When CuThI [P-3m1, no. 164] is calculated with r2SCAN+rVV10, the V/N is 29.4 Å3/atom.
When Fr2PbCl4 [I4/mmm, no. 139] is calculated with r2SCAN+rVV10, the E_hull is 17 meV per atom, the volumetric mass density is 4.79 g/cm³ and the formation energy with SOC is -1.877 eV per atom.
When CaCo2CP [Cmcm, no. 63] is calculated with DFT-r2SCAN (remark: metallic, and in good metals electrons carry most of the heat), the B/G is 1.65, the longitudinal elastic wave velocity (v_l) is 7.29 km s⁻¹, the v_t is 4.22 km s⁻¹, the average sound speed v_avg is 4.68 km s⁻¹, the characteristic Debye temperature Θ is 601 K and the minimum phonon thermal conductivity is 1.6 W m⁻¹ K⁻¹.
When BaAg5Se4 [Immm, no. 71] is calculated with r2SCAN+rVV10, the resistivity–mean free path product along the worst axis is 293 ×10⁻¹⁶ Ω m².